Calculated properties

regular O site near the interface between amorphous InGaZnO$_4$ and amorphous SiO$_2$ on top of it, model 2, 4.2 Å into the amorphous InGaZnO4 from interface 1, total charge +1, reaction: O-H → H on another O, sought towards the channel's middle | r²SCAN (remark: one path at one site in one model; an end point may not be fully relaxed; not checked against measurements) | ΔE = E$_{final}$ − E$_{initial}$ -0.79 eV
a regular B-N bond near the interface of h-BN on monolayer MoS2, 1.8 Å into the h-BN from interface 1, total charge 0, reaction: among the atoms of B-N + H2, a step that breaks H-H and forms B-H and N-H | r2SCAN+rVV10 (remark: one path at one site in one model; an end point may not be fully relaxed; may include a change elsewhere in the stack; not checked against measurements) | ΔE = E$_{final}$ − E$_{initial}$ 1.26 eV
vacant oxygen site near the boundary between the Al$_2$O$_3$ overlayer and arsenic-terminated In$_{0.5}$Ga$_{0.5}$As(001), 1.8 Å into the amorphous Al2O3 from interface 1, the upper As-terminated (001) face of In0.5Ga0.5As against Al2O3, total charge +1, reaction: H in the O vacancy → the vacancy + H on a nearby anion | r²SCAN (remark: one path at one site in one model; an end point may not be fully relaxed; the path dips below its end; not checked against measurements) | ΔE = E$_{final}$ − E$_{initial}$ 0.78 eV
interfacial Si dangling bond (O₂Si back-bonds) at the Si(001)/SiO$_2$ interface, structural model 2, 0.9 Å into the amorphous SiO2 from interface 1, total charge 0, reaction: Si• + HCl → Si-Cl + H | LC-ωPBE (remark: one path at one site in one model; not checked against measurements) | ΔE = E$_{final}$ − E$_{initial}$ 0.12 eV
regular Si-N bond near the interface of nitrided SiO2 on 4H-SiC(11-20), 0.8 Å into the 4H-SiC from interface 1, total charge 0, reaction: among the atoms of Si-N + HF, a step that breaks F-H and forms Si-F and N-H | r2SCAN+rVV10 (remark: one path at one site in one model; not checked against measurements) | ΔE = E$_{final}$ − E$_{initial}$ 0.45 eV
regular Zn–O bond near the interface between amorphous InGaZn$_4$O$_7$ and amorphous HfO$_2$ on top of it, 1.9 Å into the amorphous InGaZn4O7 from interface 2, total charge 0, reaction: among the atoms of Zn-O + HF, a step that breaks Zn-O, Zn-F, O-Hf, Hf-O and O-H and forms Zn-F, O-Hf, O-H and Hf-O | r²SCAN (remark: one path at one site in one model; may include a change elsewhere in the stack; an end point may not be fully relaxed; not checked against measurements) | ΔE = E$_{final}$ − E$_{initial}$ 0.40 eV
dangling bond on a Si atom with two Si-Ge bonds and one Si-Si bond near the interface of a HfO$_2$/SiO$_2$ gate stack on Si$_{0.75}$Ge$_{0.25}$(001) pseudomorphically strained to Si, 0.6 Å into the Si0.75Ge0.25 from interface 4, the lower (001) face of Si0.75Ge0.25 against SiO2, total charge 0, reaction: Si-H + NH3 → Si-NH2 + H2 | HSE06 (remark: one path at one site in one model; the bonds that change differ from those named; an end point may not be fully relaxed; the path dips below its end; not checked against measurements) | ΔE = E$_{final}$ − E$_{initial}$ 0.16 eV
Si dangling bond back-bonded to three Si atoms near the HfSiO$_4$/Si(001) interface, 0.6 Å into the Si from interface 1, the upper (001) face of Si against HfSiO4, total charge 0, reaction: Si• + HF → Si-F + H | HSE06 (remark: one path at one site in one model; the released atom ends up bonded, not free; not checked against measurements) | ΔE = E$_{final}$ − E$_{initial}$ 0.81 eV
a Ge dangling bond (backed by three Ge) near the interface of GeO2 on Ge(001), 1.5 Å into the Ge from interface 2, total charge 0, reaction: Ge• + HF → Ge-F + H | RPBE (remark: one path at one site in one model; the released atom ends up bonded, not free; the reactants have a lower arrangement; not checked against measurements) | ΔE = E$_{final}$ − E$_{initial}$ 0.83 eV
near-interface oxygen vacancy in a-HfO$_2$/a-SiO$_2$, 0.6 Å into the amorphous HfO2 from interface 2, total charge +1, reaction: H in the O vacancy → the vacancy + H on a nearby anion | r²SCAN (remark: one path at one site in one model; an end point may not be fully relaxed; the end is hardly a minimum; the path dips below its start; the products have a lower arrangement; not checked against measurements) | ΔE = E$_{final}$ − E$_{initial}$ 1.97 eV
near-interface Ga dangling bond backed by three N, SiO$_2$ on GaN(1-100), 0.7 Å into the GaN from interface 1, total charge 0, reaction: Ga• + H2 → Ga-H + H | r²SCAN (remark: one path at one site in one model; the end was held apart, and is no minimum; not checked against measurements) | ΔE = E$_{final}$ − E$_{initial}$ 0.94 eV
regular O atom near the a-HfO$_2$/a-InGa$_3$Zn$_2$O$_8$ interface, 6.3 Å into the amorphous InGa3Zn2O8 from interface 2, total charge +1, reaction: O-H → H on another O, sought towards the channel's middle | HISS (remark: one path at one site in one model; the start is hardly a minimum; the reactants have a lower arrangement; the products have a lower arrangement; not checked against measurements) | ΔE = E$_{final}$ − E$_{initial}$ -0.95 eV